compound, symmetry, theory, remark, volume per atom [A^3/atom]
HgZnTe2, I-42d, DFT-LDA, -, 29.7
Cs2K2ZnSb2, R-3m, HSE06 hybrid DFT, -, 48.4
BeHg4Te5, Cm, DFT (PBEsol), -, 32.1
Ga2Al3BSb4As2, Cm, r2SCAN meta-GGA, -, 25.1
Ni4BC, I422, DFT (PBEsol), -, 8.4
K2AuBr5, I4mm, r2SCAN meta-GGA, -, 33.6
Y3LuSc4In4O2, Amm2, DFT (PBEsol), doubtful: it relaxed to a cell whose proportions differ from the given one's by over 8%, 21.5
RbKMn2Cl6, Cmmm, r2SCAN meta-GGA, -, 25.3
AuNiSb, F-43m, MACE-MPA-0 (machine-learned potential), -, 18.9
Fe2Ge, I4/mmm, MACE-MPA-0 (machine-learned potential), -, 12.5
NbMoS4, Pmmn, rev-vdW-DF2, -, 18.6
Hf4IrAs, P4/mcc, r²SCAN+rVV10, -, 19.3
FeSeO4, Pmn21, r2SCAN meta-GGA, not the ground state, 12.0
La2TaNbO8, C2, SevenNet-0 (machine-learned potential), -, 14.2
BaMgAuGe2, F222, r2SCAN meta-GGA, -, 23.1
MgNb2Ir2, P4/mbm, PET-OMat-S (machine-learned potential), -, 17.6